crystal, symmetry, functional, remark, result
Br₂Cl₂CsInRb₂, No. 10, DFT-PBEsol, doubtful, orientationally averaged effective hole mass (harmonic average) 1.898 m0
OPt₃S₅, No. 146, TASK, -, orientationally averaged effective hole mass (harmonic average) 0.831 m0
GaAlB2P4, Pm, DFT (LDA), -, orientationally averaged effective hole mass (harmonic average) 0.293 m0
CaMg₂O₈P₂, No. 147, mBJ, doubtful, orientationally averaged effective hole mass (harmonic average) 5.321 m0
CsF₆LiSn, No. 149, DFT-r2SCAN, doubtful, orientationally averaged effective hole mass (harmonic average) 2.932 m0
ZnSiGeO5, C2/c, r²SCAN+D3(BJ), doubtful, orientationally averaged effective hole mass (harmonic average) 2.514 m0
YSc2GaN4, Pmmm, mBJ, -, orientationally averaged effective hole mass (harmonic average) 0.474 m0
Cd₂P₄SiSn, No. 121, DFT-PBEsol, doubtful: the gap is so narrow that the bands may be inverted, orientationally averaged effective hole mass (harmonic average) 0.115 m0
half-Heusler IrSbTi, No. 216, DFT-PBEsol, -, orientationally averaged effective hole mass (harmonic average) 0.574 m0; G_VRH 67.04 GPa; aggregate Young's modulus Y (VRH) 178.1 GPa; elastic stiffness c11 252.4 GPa; elastic stiffness c12 133.1 GPa
AsBa₂LaO₆, No. 12, PBEsol+D3, -, orientationally averaged effective hole mass (harmonic average) 1.663 m0
GeS₂Se₆Sn₃, No. 6, r²SCAN+D3(BJ), doubtful, orientationally averaged effective hole mass (harmonic average) 0.497 m0
AlAs₃Ga₃Sb, No. 38, DFT-PBEsol, doubtful: the gap is so narrow that the bands may be inverted, orientationally averaged effective hole mass (harmonic average) 0.067 m0
AlAsIn₄P₄, No. 44, PBEsol+D3(BJ), -, orientationally averaged effective hole mass (harmonic average) 0.156 m0
Ge₂Mg₂O₈Sn, No. 12, PBEsol+D3(BJ), -, orientationally averaged effective hole mass (harmonic average) 2.812 m0
Ga₃I₃SeTe₂Zn₃, No. 157, r²SCAN+D3(BJ), -, orientationally averaged effective hole mass (harmonic average) 0.371 m0
Cd₃HgS₃Se, No. 156, GLLB-SC, -, orientationally averaged effective hole mass (harmonic average) 0.305 m0
MgPb₄SeTe₄, No. 12, DFT-r2SCAN, -, orientationally averaged effective hole mass (harmonic average) 0.191 m0; frequency of the highest optical mode at Γ in the computed cell 170.9 cm-1
Pb2SrHf2O7, I4/mmm, DFT-r2SCAN, -, orientationally averaged effective hole mass (harmonic average) 1.196 m0
NaLiSc2Te4, I-4, mBEEF, doubtful, orientationally averaged effective hole mass (harmonic average) 2.840 m0
HfO₆Pt₂, No. 162, BLYP, doubtful, orientationally averaged effective hole mass (harmonic average) 2.270 m0
KRhS2, R-3m, BLYP, -, orientationally averaged effective hole mass (harmonic average) 1.256 m0
La₂Lu₂S₄SeTe, No. 5, DFT-r2SCAN, doubtful, orientationally averaged effective hole mass (harmonic average) 1.016 m0
Sc5AlN6, P2/m, DFT-r2SCAN, -, orientationally averaged effective hole mass (harmonic average) 0.375 m0
As₄CsKMg₄Rb₂, No. 107, DFT-PBEsol, -, orientationally averaged effective hole mass (harmonic average) 0.617 m0; G_VRH 17.01 GPa; aggregate Young's modulus Y (VRH) 41.40 GPa; elastic stiffness c11 63.80 GPa; elastic stiffness c12 8.31 GPa
Sn2BO3Br, P321, mBEEF, -, orientationally averaged effective hole mass (harmonic average) 1.190 m0
LiCd2InTe4, I-42m, DFT-PBEsol, -, orientationally averaged effective hole mass (harmonic average) 0.253 m0; G_VRH 12.12 GPa; aggregate Young's modulus Y (VRH) 32.34 GPa; elastic stiffness c11 41.73 GPa; elastic stiffness c12 26.68 GPa; elastic stiffness c13 27.81 GPa
Ba₂CuFO₂, No. 166, AM05, doubtful, orientationally averaged effective hole mass (harmonic average) 5.444 m0
AgCdNaSiTe₄, No. 82, DFT-PBEsol, doubtful, orientationally averaged effective hole mass (harmonic average) 0.255 m0
BeMg₄S₄Te, No. 160, DFT-PBEsol, -, orientationally averaged effective hole mass (harmonic average) 0.406 m0
As₄BGa₂In, No. 25, DFT-r2SCAN, -, orientationally averaged effective hole mass (harmonic average) 0.107 m0
MgCd6Se6Te, R3m, TASK, -, orientationally averaged effective hole mass (harmonic average) 0.569 m0
palladium diarsenide (PdAs₂), No. 15, DFT (LDA), doubtful: the gap is so narrow that the bands may be inverted, orientationally averaged effective hole mass (harmonic average) 0.188 m0